First-principles data

- CuSbSTe [C2/m]: rev-vdW-DF2 lattice parameter a 7.135 Å, cell parameter along the b axis 4.132 Å, unit-cell parameter c 13.51 Å, volumetric mass density 5.845 g cm⁻³, average nearest-neighbor distance 2.639 Å, S–neighbour distance averaged over the 3 closest atoms 2.686 Å
- IrZn2Ge [P63/mmc], (0001) surface, 8.2 Å film: DFT-r2SCAN workfunction 3.90 eV
- barium titanium tin oxide (Ba₃Ti₂SnO₉) [Cmm2], neutral point defect Oᵢ, 30-atom simulation cell: SCAN0 calculated maximum gap around the Fermi energy 5.100 eV, calculated occupied-unoccupied gap 5.100 eV
- cobalt phosphoselenide (CoPSe) [Pca2₁], (100) face, 11.0 Å thick: DFT-HSE06 surface energy σ 1.18 J m⁻²
- MgAu₄CuAl₂ intermetallic [R3̄m], (101̄0) face, 5.1 Å thick: DFT-PBEsol (remark: doubtful: the cells may differ in a second way, such as a distortion that only some of them made, so their differences needn't come from the stated change) workfunction 4.53 eV
- CrIr₂ intermetallic [P6̄2m], (101̄0) face, 6.2 Å thick: PET-OMat-S (machine-learned potential) surface energy σ 2.58 J m⁻²
- AgAlSe2O8 [C2/m], Ta substituting for Se, 1 in 8: rMS-RPBEl (remark: doubtful: it includes the strain energy of another functional's geometry) ΔE_sub -6.21 eV
- Pb₄MgS₄Se [Imm2]: DFT-HSE06 effective mass of electrons 0.23 m₀
- Sc₄FeAl₃ intermetallic [P4/mmm]: DFT-PBEsol DOS within ~0.4 eV of E_F 0.478 states/eV per atom
- GaAl2BAs4 [R3m], Si substituting for Ga, 1 in 4: DFT-HSE06 calculated maximum gap around the Fermi energy 1.086 eV, calculated occupied-unoccupied gap 0.000 eV
- A15 PtTi₃, point defect Co_Pt, 1-in-8 replacement: DFT-r2SCAN lattice parameter a 5.008 Å, mean dopant-site bond length (CN = 12) 2.760 Å, relative change in volume per atom -0.846 %
- LaBS₃ [P2₁/m]: DFT-PBEsol min. optical phonon freq. at Γ (imag. as negative) 32.27 cm^-1
- Mo₄Rh₅Zn intermetallic [P4/mmm]: DFT-PBEsol min. optical phonon freq. at Γ (imag. as negative) 64.00 cm^-1
- ordered Ba₀.₂₅Sr₀.₇₅Se₀.₇₅Te₀.₂₅ [Immm]: DFT-HSE06 formation energy -2.15 eV/atom
- Al₅InAs₄Sb₂ [P3m1]: DFT-HSE06 (remark: doubtful) calculated maximum gap around the Fermi energy 0.249 eV
- SiSO [I2₁2₁2₁]: DFT-r2SCAN bulk modulus K 35 GPa
- Ta3W3Mo2 [P-1], neutral Mo-on-Ta antisite (next to 2 Mo and 6 W), 32-atom cell: r²SCAN+SOC DOS within ~0.4 eV of E_F 0.468 states/eV per atom
- barium gold copper arsenide (Ba₂AuCuAs₂) [P6̄m2], (112̄0) face, 4.4 Å thick: SG4 IP 2.95 eV
- Al₄In₂AsSb₅ [P1], neutral point defect Sb_In (next to 1 As and 3 Sb), 24-atom simulation cell: r²SCAN0 calculated maximum gap around the Fermi energy 0.946 eV, calculated occupied-unoccupied gap 0.946 eV
- ordered Ga₀.₃₇₅Al₀.₆₂₅P₀.₂₅As₀.₇₅ [R3m]: DFT-HSE06 calculated maximum gap around the Fermi energy 1.801 eV, calculated occupied-unoccupied gap 1.801 eV
- ordered Ba₀.₇₅Sr₀.₂₅RhCoSn₂ [I4mm]: DFT-HSE06 formation energy -0.29 eV/atom
- BaSr₈Ca₄ intermetallic [I4/m], (100) face, 14.8 Å thick: r²SCAN+SOC (remark: doubtful: it includes the strain energy of another functional's geometry) surface energy σ 0.46 J m⁻²
- Ti3AlO [Cmcm], neutral Al vacancy, 30-atom cell, from the pure elements: PET-MAD-S 1.6 (machine-learned potential) E_f 2.80 eV
- lanthanum scandium bismuth antimonide (La₂Sc₂BiSb) [I4mm]: SG4 cell volume per atom 28.3 A^3/atom